Computed values

| compound | symmetry | theory | result |
|---|---|---|---|
| rhombohedral InNb4Te4Se4 | R3m, no. 160 | r2SCAN+rVV10 | electron density-of-states effective mass 5.90 m_e; DOS effective mass md* for holes 7.08 m_e; minimum CB to CB+1 separation ΔE_min around the CBM 0.07 eV; effective electron mass mn* in the direction of lowest mass 5.10 m_e; electron effective mass in the heaviest direction 6.29 m_e; energy separation between the CBM and the opposite-spin conduction band edge 0.07 eV |
| orthorhombic perovskite YGaO3 | - | r2SCAN meta-GGA | electron density-of-states effective mass 0.48 m_e; DOS effective mass md* for holes 4.76 m_e; minimum CB to CB+1 separation ΔE_min around the CBM 1.67 eV; effective electron mass mn* in the direction of lowest mass 0.42 m_e; electron effective mass in the heaviest direction 0.53 m_e; energy separation between the CBM and the opposite-spin conduction band edge 0.00 eV |
| GaB2N3 | Cmc21 | a calculation of effective masses (r2SCAN on HSE06's structure, without spin-orbit coupling) | electron density-of-states effective mass 3.02 m_e; DOS effective mass md* for holes 1.51 m_e; average effective mass of holes 1.07 m_e; minimum CB to CB+1 separation ΔE_min around the CBM 0.30 eV; effective electron mass mn* in the direction of lowest mass 0.82 m_e; electron effective mass in the heaviest direction 7.46 m_e |
| LiTiO(AsO4) | P21/c | r2SCAN+rVV10 | electron density-of-states effective mass 10.27 m_e; DOS effective mass md* for holes 8.71 m_e; minimum CB to CB+1 separation ΔE_min around the CBM 0.00 eV; effective electron mass mn* in the direction of lowest mass 3.38 m_e; electron effective mass in the heaviest direction 10.35 m_e; energy separation between the CBM and the opposite-spin conduction band edge 0.00 eV |
| Ag2CuPO4 | P1 | r2SCAN, without spin-orbit coupling, at 300 K | electron density-of-states effective mass 1.13 m_e; DOS effective mass md* for holes 5.05 m_e |
| cubic SrPbHfGeO6 | F-43m, no. 216 | r2SCAN meta-GGA | electron density-of-states effective mass 1.02 m_e; DOS effective mass md* for holes 6.75 m_e; minimum CB to CB+1 separation ΔE_min around the CBM 1.73 eV; effective electron mass mn* in the direction of lowest mass 0.39 m_e; electron effective mass in the heaviest direction 0.39 m_e; energy separation between the CBM and the opposite-spin conduction band edge 0.00 eV |
| Ca2BiI | R-3m | r2SCAN+rVV10, without spin-orbit coupling, at 300 K | electron density-of-states effective mass 1.03 m_e; DOS effective mass md* for holes 1.61 m_e |
| orthorhombic BaPr2Lu2O7 | Cmc21, no. 36 | r2SCAN+rVV10 | electron density-of-states effective mass 2.52 m_e; DOS effective mass md* for holes 2.82 m_e; minimum CB to CB+1 separation ΔE_min around the CBM 0.17 eV; effective electron mass mn* in the direction of lowest mass 0.90 m_e; electron effective mass in the heaviest direction 10.33 m_e; energy separation between the CBM and the opposite-spin conduction band edge 0.00 eV |
| monoclinic SbO(SO4)F | P21/c, no. 14 | r2SCAN+rVV10 | electron density-of-states effective mass 0.48 m_e; DOS effective mass md* for holes 14.74 m_e; minimum CB to CB+1 separation ΔE_min around the CBM 1.02 eV; effective electron mass mn* in the direction of lowest mass 0.40 m_e; electron effective mass in the heaviest direction 0.57 m_e; energy separation between the CBM and the opposite-spin conduction band edge 0.00 eV |
| BN | P63mc | a calculation of effective masses (r2SCAN on HSE06's structure, without spin-orbit coupling) | electron density-of-states effective mass 1.08 m_e; DOS effective mass md* for holes 1.56 m_e; average effective mass of holes 0.96 m_e; minimum CB to CB+1 separation ΔE_min around the CBM 0.33 eV; effective electron mass mn* in the direction of lowest mass 0.49 m_e; electron effective mass in the heaviest direction 0.52 m_e |
| orthorhombic Be7Si11C4N14 | Pmc21, no. 26 | a calculation of effective masses (r2SCAN on HSE06's structure, without spin-orbit coupling) | electron density-of-states effective mass 0.60 m_e; DOS effective mass md* for holes 3.01 m_e; average effective mass of holes 1.28 m_e; minimum CB to CB+1 separation ΔE_min around the CBM 0.11 eV; effective electron mass mn* in the direction of lowest mass 0.48 m_e; electron effective mass in the heaviest direction 0.81 m_e |
| monoclinic SnO(SeO4) | C2/c, no. 15 | r2SCAN+rVV10 | electron density-of-states effective mass 0.45 m_e; DOS effective mass md* for holes 7.43 m_e; minimum CB to CB+1 separation ΔE_min around the CBM 1.62 eV; effective electron mass mn* in the direction of lowest mass 0.40 m_e; electron effective mass in the heaviest direction 0.51 m_e; energy separation between the CBM and the opposite-spin conduction band edge 0.00 eV |
| monoclinic LiCuAl2S4 | P21, no. 4 | r2SCAN meta-GGA | electron density-of-states effective mass 0.34 m_e; DOS effective mass md* for holes 2.44 m_e; minimum CB to CB+1 separation ΔE_min around the CBM 0.14 eV; effective electron mass mn* in the direction of lowest mass 0.31 m_e; electron effective mass in the heaviest direction 0.38 m_e; energy separation between the CBM and the opposite-spin conduction band edge 0.00 eV |
| triclinic In4Sn3O12 | P-1, no. 2 | a calculation of effective masses (r2SCAN on HSE06's structure, without spin-orbit coupling) | electron density-of-states effective mass 0.20 m_e; DOS effective mass md* for holes 10.72 m_e; average effective mass of holes 9.66 m_e; minimum CB to CB+1 separation ΔE_min around the CBM 2.08 eV; effective electron mass mn* in the direction of lowest mass 0.20 m_e; electron effective mass in the heaviest direction 0.21 m_e |
| monoclinic TlGa2(BO3)3 | Cc, no. 9 | r2SCAN+rVV10 | electron density-of-states effective mass 0.59 m_e; DOS effective mass md* for holes 6.97 m_e; minimum CB to CB+1 separation ΔE_min around the CBM 1.46 eV; effective electron mass mn* in the direction of lowest mass 0.48 m_e; electron effective mass in the heaviest direction 0.95 m_e; energy separation between the CBM and the opposite-spin conduction band edge 0.00 eV |
| tetragonal Ba6In2O8(O2) | I4/m, no. 87 | r2SCAN meta-GGA | electron density-of-states effective mass 0.55 m_e; DOS effective mass md* for holes 14.83 m_e; minimum CB to CB+1 separation ΔE_min around the CBM 1.15 eV; effective electron mass mn* in the direction of lowest mass 0.50 m_e; electron effective mass in the heaviest direction 0.74 m_e; energy separation between the CBM and the opposite-spin conduction band edge 0.00 eV |
| triclinic Na7LiPt8As8S16 | P1, no. 1 | r2SCAN meta-GGA | electron density-of-states effective mass 1.52 m_e; DOS effective mass md* for holes 2.51 m_e; averaged hole mass from the r2SCAN meta-GGA 1.12 m_e; minimum CB to CB+1 separation ΔE_min around the CBM 0.03 eV; effective electron mass mn* in the direction of lowest mass 0.44 m_e; electron effective mass in the heaviest direction 1.05 m_e |
| monoclinic MgGaSiN3 | P21, no. 4 | a calculation of effective masses (r2SCAN on HSE06's structure, without spin-orbit coupling) | electron density-of-states effective mass 0.31 m_e; DOS effective mass md* for holes 5.37 m_e; average effective mass of holes 3.89 m_e; minimum CB to CB+1 separation ΔE_min around the CBM 1.35 eV; effective electron mass mn* in the direction of lowest mass 0.30 m_e; electron effective mass in the heaviest direction 0.32 m_e |
| tetragonal RbAg2VO4 | I-42m, no. 121 | r2SCAN+rVV10 | electron density-of-states effective mass 1.31 m_e; DOS effective mass md* for holes 1.33 m_e; minimum CB to CB+1 separation ΔE_min around the CBM 0.75 eV; effective electron mass mn* in the direction of lowest mass 0.89 m_e; electron effective mass in the heaviest direction 1.11 m_e; energy separation between the CBM and the opposite-spin conduction band edge 0.00 eV |
| orthorhombic BeSiN2 | - | r2SCAN meta-GGA | electron density-of-states effective mass 0.78 m_e; DOS effective mass md* for holes 2.50 m_e; minimum CB to CB+1 separation ΔE_min around the CBM 0.22 eV; effective electron mass mn* in the direction of lowest mass 0.36 m_e; electron effective mass in the heaviest direction 0.60 m_e; energy separation between the CBM and the opposite-spin conduction band edge 0.00 eV |
| tetragonal Li6MgTe4 | P42/nmc, no. 137 | r2SCAN+rVV10 | electron density-of-states effective mass 0.72 m_e; DOS effective mass md* for holes 2.67 m_e; minimum CB to CB+1 separation ΔE_min around the CBM 0.00 eV; effective electron mass mn* in the direction of lowest mass 0.37 m_e; electron effective mass in the heaviest direction 0.40 m_e; energy separation between the CBM and the opposite-spin conduction band edge 0.00 eV |
| thortveitite-type In2Si2O7 | - | r2SCAN+rVV10 | electron density-of-states effective mass 0.38 m_e; DOS effective mass md* for holes 12.95 m_e; minimum CB to CB+1 separation ΔE_min around the CBM 3.45 eV; effective electron mass mn* in the direction of lowest mass 0.37 m_e; electron effective mass in the heaviest direction 0.43 m_e; energy separation between the CBM and the opposite-spin conduction band edge 0.00 eV |
| tetragonal ordered Mg0.75Zn0.25Se | I-42m, no. 121 | r2SCAN+rVV10, without spin-orbit coupling, at 300 K | electron density-of-states effective mass 0.20 m_e; DOS effective mass md* for holes 3.65 m_e |